Crystal  Symmetry  System  Functional  Remark  Substitution energy [eV]
K2NiF4-type Ca2SiO4  I4/mmm  Se substituting for Si, 1 in 5  PBEsol  -  8.18
InGa4Al3As8  Pm, no. 6  Si-for-Ga substitution (site 4 of 4), substitution level 1/16  BEEF-vdW  doubtful: it includes the strain energy of another functional's geometry  1.11
HgZn2Te3  C2  Ag substituting for Hg, 1 in 4  HSE06  doubtful: it includes the strain energy of another functional's geometry  0.68
wolframite NiWO4  -  Sb-for-W substitution, substitution level 1/4  r²SCAN+rVV10  not the ground state; doubtful: it includes the strain energy of another functional's geometry  4.38
hexagonal Fe3Sn  -  In-for-Fe substitution, substitution level 1/18  r²SCAN+rVV10  -  1.28
ScHfPd4Si2  Amm2, no. 38  In-for-Si substitution (next to 6 Pd and 3 Sc), substitution level 1/8  r²SCAN+rVV10  doubtful: it includes the strain energy of another functional's geometry  1.10
delafossite PdCoO2  R-3m  Sc substituting for Co, 1 in 7  LDA  doubtful: it includes the strain energy of another functional's geometry  -4.90
Ba3GeO5  P-43m, no. 215  Na-for-Ba substitution, substitution level 1/12  HSE06  doubtful: it includes the strain energy of another functional's geometry  4.43
HfZrTi2N4  P4/mmm, no. 123  Ge-for-Ti substitution, substitution level 1/8  MS2  doubtful: it includes the strain energy of another functional's geometry  5.05
NaBiZr2O6  R3, no. 146  Sb-for-Bi substitution, substitution level 1/4  PET-OMat-S (machine-learned potential)  -  0.07
Nb3S4  P63/m  Ta substituting for Nb, 1 in 12  MS1  doubtful: it includes the strain energy of another functional's geometry  0.42
RbK4CuO2Se  P4/mmm, no. 123  Cs-for-Rb substitution, substitution level 1/4  r2SCAN  -  0.13
MgBi2O6  P42/mnm, no. 136  Zr-for-Bi substitution, substitution level 1/8  HSE06  -  -5.76
Sr3Mg2In9  C2/m, no. 12  Ge-for-In substitution (8-fold site), substitution level 1/18  r2SCAN  -  0.51
MgAg2SnS4  P-42m, no. 111  Pb-for-Ag substitution, substitution level 1/8  optB88-vdW  doubtful: it includes the strain energy of another functional's geometry  0.24
SrRhGeSi2  I4mm, no. 107  As-for-Si substitution, substitution level 1/10  PET-MAD-S 1.6 (machine-learned potential)  -  -0.20